{"formula": "a single Hf adatom on W(211)", "xc": "PBEsol", "nearest-neighbour distance to W at the saddle point for the most facile hop [Å]": 2.62, "height h at the TS of the most favorable hop, above the top atom of the clean surface [Å]": 1.34, "Bader charge at the saddle point for the most favorable hop [e]": 0.78, "adatom spin moment magnitude (Hirshfeld) at the lowest-barrier hopping saddle point [μ_B]": 0.00}
{"formula": "an As dangling bond (backed by one As, one Ga and one In) with O in place of the As near the interface of Al2O3 on As-terminated In0.5Ga0.5As(001)", "case": "1.3 Å into the In0.5Ga0.5As from interface 2, the lower As-terminated (001) face of In0.5Ga0.5As against Al2O3", "xc": "HSE06", "remark": "one site in one model; the defect moves or rebonds away from this site", "M_tot (spin) for charge state +2 [μ_B]": 0.00, "nearest-neighbor distance of the O atom, to As, charge state +2 [Å]": 1.912, "q_IAO(O), charge state +2 [e]": -0.72}
{"formula": "ZnO", "case": "S_{O}–Na_{Zn} pair, charge +3, C1 but nearly Cs symmetry, local vibrational mode: the 3rd highest of 6 found about its light atoms, mostly of atoms other than the defect's S, in a phonon gap", "xc": "r2SCAN", "remark": "its lab check passed, but had no case like this; further local modes may be missing", "harmonic wavenumber [cm⁻¹]": 350, "harmonic frequency with ³⁴S substituted for the defect's ³²S [cm⁻¹]": 350}
{"formula": "NiCl adsorbed on Ni-terminated δ-Ni2Si(100) (axes b < a < c) precovered with 13.4 Si per nm²", "case": "1.05 nm² cell", "xc": "optB88-vdW//rev-vdW-DF2", "remark": "the same calculation in rev-vdW-DF2 missed its lab check on clean surfaces", "formation energy referenced to solid Ni and gas-phase HCl and H₂ [eV]": -1.22, "change in adsorption energy relative to the clean surface (positive = weaker binding) [eV]": 0.12}
{"formula": "4H-SiC", "sg": "P6₃mc", "case": "P_{C}–Mg_{Si} pair, 4H polytype, charge -1, C3v symmetry, local vibrational mode: the 5th highest of 5, mostly of atoms other than the defect's Mg, in a phonon gap", "xc": "r2SCAN", "remark": "its lab check passed, but had no case like this", "harmonic wavenumber [cm⁻¹]": 688}
{"formula": "•N≡Ga3 dangling bond with an added F, near the interface of Al₂O₃ on GaN(0001)", "case": "in the GaN, 1.2 Å away from interface 2 with Al₂O₃, nitrogen face (000-1)", "xc": "HSE06", "remark": "one site in one model; shallow levels aren't counted; a lower structure may be missing; the passivant doesn't stay bonded at the defect; the defect moves or rebonds away from this site; its depth differs with its charge", "preferred charge state in the p-type limit (Fermi level at the GaN VBM) [e]": 0.00, "stable defect charge state at E_F = E_C of GaN [e]": -2}
{"formula": "H/Si(110) with one H atop every surface Si atom", "case": "one impact of a neutral 25 eV Ar atom, impinging normally, impact parameters 1.30 Å (H, 1.2 Å above the top) and 1.31 Å (Si, at the top), slab 0 K", "xc": "r2SCAN", "remark": "not checked against measurements; one trajectory, not a mean", "E(relaxed slab) + E(departed species at rest) − E(initial slab) − E(free projectile) [eV]": 4.03}
{"formula": "CF substituting for S in freestanding monolayer 2H-WS₂", "xc": "r2SCAN+rVV10", "remark": "such values missed their lab check", "acceptor level (0/−1) above E_v [eV]": 0.58, "acceptor level (0/−1) below E_c [eV]": 1.39, "vacuum-referenced (0/-1) charge transition level [eV]": -5.37}
{"formula": "hexagonal wurtzite Al₀.₆₇Sc₀.₃₃N(0001) slab between the Ti-terminated (111) surfaces of two TiN electrodes shorted together", "case": "8 cation planes thick, ordered alloy with zigzag chains of the rarer cation, rock-salt TiN strained to fit the film, abrupt single-domain model, with Sc in place of all the outermost cations at its top interface, polarized toward the top interface, at the interface that the polarization points away from", "xc": "r2SCAN+rVV10", "remark": "not checked against measurements; the electrode is strained by up to 5.6%", "height of the first electrode layer above the film's outermost cations [Å]": 2.46, "buckling Δz of the first electrode plane [Å]": 0.08, "areal Bader charge density of the nearer half of the electrode [e/nm²]": 5.89, "Bader atomic charge averaged over the film's outermost N atoms [e]": -2.18, "maximum protrusion of film nitrogen beyond the film's outermost cations [Å]": 0.85}
{"formula": "reaction Ru(hfac)2(CO)2* → Ru(CF3C(O)CC(CF3)O)(hfac)(CO)2* + H* on Ru(0001) precovered with 5.0 O per nm²", "case": "1.59 nm² cell, hfac: hexafluoroacetylacetonate", "xc": "rev-vdW-DF2", "remark": "the barrier may be too high, as the path starts above the reactants' lowest state", "TS C···H distance (bond cleavage) [Å]": 1.72, "ν_imag of the transition state (magnitude, slab frozen) [cm⁻¹]": 869, "q_ads(TS), net Bader charge [e]": -1.66, "ZPE(TS) − ZPE(reactant state) [eV]": -0.19}
{"formula": "Si(NH₂)₂-NH Si-N bond of the silicon nitride model ring Si(NH₂)₂NH(SiH₂NH) broken by HF with H₃O⁺ in water", "case": "3 extra explicit H2O, [preassociated etchant] = 1 M, associative mechanism", "xc": "B3LYP-D4/C-PCM", "remark": "this method missed its lab check; ωB97M-V's Si-N barriers are far below those from measured etch rates", "free energy rise between the two structures that determine the ωB97M-V barrier (25 °C) [kJ/mol]": 5.3}
{"formula": "monoclinic HfO2", "sg": "P21/c", "case": "F on O's site next to In on Hf's site, charge +1, spin 1/2, on the O site with 3 Hf at a mean 2.08 Å, about C1 symmetry, nucleus: O with 3 Hf at 2.04 to 2.16 Å, 2.69 Å from the atom with the most spin", "xc": "DD-PBE0 on HSE06 geometries", "isotropic hyperfine interaction with the oxygen-17 nucleus [MHz]": -12.0, "¹⁷O anisotropic HFCC A_aniso (A∥ = A_iso + 2A_aniso) [MHz]": -14.5, "¹⁷O quadrupole coupling constant [MHz]": -1.64, "net spin within the atom's Voronoi cell [electrons]": 0.085}
{"formula": "amorphous In-Zn-O with In:Zn = 1:3", "case": "Zn atom (bonded to 4 O; 3.15 Å from the defect) at interstitial H (charge -1; as H on metal; nearest metals Zn at 1.6 Å, Zn at 2.4 Å, Zn at 2.4 Å, Zn at 2.7 Å and Zn at 3.2 Å)", "xc": "LAK on r2SCAN geometries", "remark": "such values missed their lab check; a learned potential made the glass; usually not the lowest form at this charge; includes a lasting rearrangement of the glass", "⁶⁷Zn quadrupole coupling constant (C_Q) [MHz]": 24.0}
{"formula": "orthorhombic (Pca2_1) ZrO₂(111) ferroelectric capacitor with Ru(0001) electrodes at zero bias", "case": "monodomain layer 10 cation planes thick, abrupt junctions, hcp Ru strained to be commensurate with it, P taken as the difference from cubic fluorite", "xc": "r2SCAN+rVV10", "remark": "this method missed its lab check; includes any change in the interface's bonding", "change in electron barrier height on polarisation reversal (pointing away from the electrode minus towards it) [eV]": -0.25, "effective electrode screening length (λ_eff) [Å]": -0.032}
{"formula": "a-SiO₂ (4.1 OH/nm²)", "case": "band of the O-H stretch of hydrogen-bonded OH bonded to Si (the higher in wavenumber of 2 such; one mode per cell) at the reacting site before the step O-H* + SiMe3(NEt2) → O-SiMe2(NEt2)* + CH4, supercell cross-section 1.5 nm²", "xc": "PBEsol", "remark": "one small patch, and a learned potential made the glass", "average bond length for the stretching mode [Å]": 0.991}
{"formula": "bare (0001)-oriented cobalt surface", "case": "surface Co atom (bonded to 9 Co, and to 2 C of the adsorbate; 0.2 Å above the adsorbate-free surface's top heavy atom; one of 2 alike) beside intact adsorbed benzotriazole, adsorbate coverage of 1.19 per nm²", "xc": "PBEsol ΔSCF on r2SCAN+rVV10 geometries", "remark": "its lab check passed, but had no case like this; about the mean of a spin-split line", "Co 2p3/2 BE shift from the substrate signal [eV]": -0.15}